GeSi2 (space group C2/m), under uniaxial strain of +2.4% in the [100] direction
functional: MACE-MPA-0 (machine-learned potential)
V/N: 21.6 Å³ per atom

Ba5V5O14 (space group P-3m1)
functional: PBE+U
V/N: 15.1 Å³ per atom

NbSi3C4 (space group P3m1)
functional: r2SCAN
V/N: 11.3 Å³ per atom

InC (space group P63mc)
functional: LAK
V/N: 17.7 Å³ per atom